DFT results

With MACE-MPA-0 (machine-learned potential), we obtain for ordered NiGe₀.₅Si₀.₅ in Pmm2, No. 25 (remark: doubtful) a compression modulus of 157 GPa.

With SevenNet-0 (machine-learned potential), we obtain for AuBaAs in P-6m2 a compression modulus of 47 GPa.

With GGA-PBEsol, we obtain for ordered FeSe₀.₅S₁.₅ in Pm, No. 6 a compression modulus of 162 GPa.

Experimentally, Pt (Fm-3m) has a bulk modulus of 273 GPa (300 K, isothermal, fitted with high-temperature data, X-ray diffraction compression). Calculations on platinum with AM05 yield a compression modulus of 294 GPa.

With GGA-PBEsol, we obtain for ordered Cd₀.₅Zn₀.₅O in P4̄m2, No. 115 a compression modulus of 123 GPa.

In the lab, Zr (P63/mmc) shows a bulk modulus of 94.9 GPa (298 K). Calculations on α-zirconium with GGA-PBE yield a compression modulus of 94 GPa.

Calculations on Sc₂TiB₆ in R3̄m, No. 166 with GGA-PBEsol yield a compression modulus of 220 GPa.

Calculations on niobium diarsenide in C2/m, No. 12 with PET-OMAD-S (machine-learned potential) yield a compression modulus of 123 GPa.